DFT results

Task: estimate the r²SCAN result for an O atom (bonded to 1 Ga and 3 Zn at 1.90 to 2.08 Å) in InGaZnO4 in a low-density amorphous state at 5.53 g/cm³ (quenched sample no. 3, free of defects) (remark: such values missed their lab check; a learned potential made the glass).
Answer: ¹⁷O quadrupole coupling constant (C_Q) 1.67 MHz and electric field gradient asymmetry parameter 0.50